1. LiNbO3-type MgSnO3, -2% [0001] uniaxial strain: DFT-PBEsol strain energy 3.143 meV per atom, uniaxial stress (+ tensile, − compressive) -4.217 GPa
2. CsCl-type TaRu: vdW-DF-cx (remark: doubtful: the cell is unstable against strain in DFT) second-order elastic constant C11 138.6 GPa, second-order elastic constant C12 339.2 GPa, second-order elastic constant C44 90.36 GPa
3. Hf2S2SeTe, 2D sheet, strained -1.2% along both in-plane axes: DFT-PBEsol calculated energy gap 0.0 eV
4. TiVGeSi3 (C2, #5), -3.6% strain along [100], no Poisson relaxation: SevenNet-l3i5 (machine-learned potential) strain energy 14.69 meV per atom, uniaxial stress (+ tensile, − compressive) -9.939 GPa
5. VTiCN (P4/mmm, #123): DFT (LDA) second-order elastic constant C13 142.9 GPa, second-order elastic constant C33 751.2 GPa, second-order elastic constant C44 208.9 GPa, ν (Hill average) 0.222, polycrystalline longitudinal sound velocity 10.36 km s⁻¹, vt (polycrystal) 6.196 km s⁻¹
6. In5Sb4Bi (R3m, #160), +2.25% [0001] uniaxial strain: DFT-PBEsol strain energy 3.431 meV per atom, uniaxial stress (+ tensile, − compressive) 1.401 GPa
7. Sr2NbSnO6 (P4/mmm, #123): optB88-vdW volume 14 Å³/atom
8. InSc2N3 (P-3m1): DFT-PBEsol B0 202 GPa
9. Co2Ag3Cu (P2/m, #10): DFT-PBE magnetic moment 0.6 Bohr magnetons per atom
10. CdZnSeTe (P3m1, #156), -1.5% [1-100] uniaxial strain: Stillinger-Weber (force field) strain energy 1.332 meV per atom, uniaxial stress (+ tensile, − compressive) -1.015 GPa
11. Pt4SeS7, 2D sheet, strained +2% along both in-plane axes: DFT-PBEsol calculated minimum direct band gap 1.693 eV
12. HfTi3O8 (C2/m, #12), +0.75% [001] uniaxial strain: DFT-HSE06 calculated minimum direct band gap 3.454 eV